Simulation summary

- Mg2NCl (space group R-3m): DFT-r2SCAN atomic volume 13.9 Å³/atom
- TiNbB2 (space group Amm2, No. 38): DFT-r2SCAN Ti 3d PDOS at EF (states/eV/Ti atom) 0.75, Nb 4d PDOS at EF (states/eV/Nb atom) 0.63, B 2p PDOS at EF (states/eV/B atom) 0.075
- AuInZrTe3 (space group Cmcm): r2SCAN+rVV10 reflectivity (450 nm) 48 %, reflectivity (550 nm) 48 %, reflectivity (633 nm) 50 %, reflectivity (650 nm) 50 %
- C13H12O2 (space group P-1, No. 2): r2SCAN+rVV10 average volume of carbon atoms by Bader partitioning 10.1 Å³, average volume of hydrogen atoms by Bader partitioning 6.1 Å³, average volume of oxygen atoms by Bader partitioning 17.3 Å³
- Zr2Ir3Sn2 (space group R3m, No. 160): DFT-r2SCAN average Bader charge of Zr 1.75 e, average Bader charge of Ir -1.48 e, average Bader charge of Sn 0.46 e
- Sn3S2I2 (space group C2/m, No. 12): r2SCAN+rVV10 energy separation between the two highest valence bands 0.53 eV
- Y3Ag3Al8 (space group Immm, No. 71): DFT-r2SCAN Y 4d orbital occupancy per atom 2.3, centroid of the occupied Y 4d PDOS (EF = 0) -2.39 eV, Ag 4d orbital occupancy per atom 9.7, centroid of the occupied Ag 4d PDOS (EF = 0) -5.89 eV, Al 3p orbital occupancy per atom 2.3, centroid of the occupied Al 3p PDOS (EF = 0) -3.40 eV
- L21 Mn2VSi: DFT-r2SCAN DOS at the Fermi level 0.44 per eV per atom
- SrMnPu2N4 (space group Cmcm): DFT-r2SCAN abs(m_spin) on Mn (SOC) 3.06 μ_B, abs(m_spin) on Pu (SOC) 3.51 μ_B
- FePd5Ag2 (space group I4/mmm, No. 139): DFT-HSE06 computed band-gap energy 0.00 eV
- Cs6U5O12(AsO4)4 (space group P-1, No. 2): DFT-r2SCAN compression modulus 36 GPa
- Rh5ZnGa6 (space group Immm, No. 71): DFT-r2SCAN atomic volume 13.9 Å³/atom
- Sr2Ag12In5 (space group R-3m, No. 166): DFT-r2SCAN atomic volume 21.4 Å³/atom
- K2Cr2GeS6 (space group C2/m): DFT-r2SCAN electron band mass 1.90 m0
- Sc4Al3 (space group P6/mmm, No. 191): DFT-r2SCAN G-modulus 47.4 GPa, Young's modulus E 118 GPa, Poisson's coefficient ν 0.24, volumetric mass density 3.06 g/cm3, B 74.9 GPa, universal anisotropy index A^U 0.23
- RbGe3TaO9 (space group P-6c2, No. 188): DFT-r2SCAN electron density-of-states effective mass 0.60 m0, NC (300 K) 1.2e+19 per cm³, gap to the next-higher conduction band 0.54 eV, hole effective mass 3.5 m0, DOS effective mass m*_DOS (holes) 8.6 m0, effective valence band density of states (300 K) 6.3e+20 per cm³
- Sc(HCO2)3 (space group R-3c): r2SCAN+rVV10 electron effective mass in the ab plane 7.2 m0, electron m* (∥ c) 0.64 m0
- Sr2In3Sn3 (space group Pmmm, No. 47): DFT-r2SCAN Im ε_inter at ħω = 3 eV 6.1, Im ε_inter at ħω = 5 eV 4.0
- KCoZrS3 (space group P21/m, No. 11): DFT-r2SCAN atomic volume 22.4 Å³/atom
- NaCdAs (space group Pnma): DFT-HSE06 computed band-gap energy 0.23 eV
- Pu2SnCl8 (space group C2/m, No. 12): DFT-HSE06 computed band-gap energy 3.22 eV
- KTeOF3 (space group P42/n, No. 86): DFT-r2SCAN G-modulus 12.8 GPa, Young's modulus E 32.9 GPa, Poisson's coefficient ν 0.28, volumetric mass density 3.97 g/cm3, B 25.3 GPa, universal anisotropy index A^U 0.45
- YCuP (space group P-6m2, No. 187): DFT-r2SCAN closest Cu–P contact distance 2.26 angstrom, closest Y–P contact distance 3.01 angstrom
- Pu2RuPt3Si4 (space group P-4m2, No. 115): DFT-r2SCAN worst-axis ρ0λ 66.6 ×10⁻¹⁶ Ω m²
- LiZr2(PO4)3 (space group R-3c): DFT-r2SCAN Vzz(Li) 0.00 ×10²¹ V/m², Vzz(Zr) -1.16 ×10²¹ V/m², EFG asymmetry (Zr) 0.00, magnitude of the Zr quadrupole coupling constant 4.94 MHz, highest NQR transition frequency for Zr 1.48 MHz, Vzz(P) 0.67 ×10²¹ V/m²
- CuAu4Ga2 (space group R-3m): DFT-r2SCAN Im ε_inter at ħω = 3 eV 12, Im ε_inter at ħω = 5 eV 5.3
- La3NbO7 (space group Cmcm, No. 63): DFT-HSE06 computed band-gap energy 4.35 eV [observed: La3NbO7 (phase not stated): band gap = 3.9 eV (powder)]
- C8H10O3 (space group P21): r2SCAN+rVV10 ΔE_hull 221 meV per atom, E_coh per atom 4.75 eV per atom, volumetric mass density 1.43 g/cm3
- BaGa2GeO6 (space group C2/c, No. 15): DFT-HSE06 computed band-gap energy 4.32 eV
- BaScPt2Zn (space group I-4m2, No. 119): DFT-r2SCAN Vzz(Ba) 7.43 ×10²¹ V/m², EFG asymmetry (Ba) 0.00, magnitude of the Ba quadrupole coupling constant 42.4 MHz, highest NQR transition frequency for Ba 21.2 MHz, Vzz(Sc) 2.09 ×10²¹ V/m², EFG asymmetry (Sc) 0.00
- Y4Ag3In (space group R-3m, No. 166): DFT-r2SCAN In 5p orbital occupancy per atom 2.7, centroid of the occupied In 5p PDOS (EF = 0) -1.91 eV
- Cr6AlSi (space group Pm-3, No. 200): DFT-r2SCAN compression modulus 84 GPa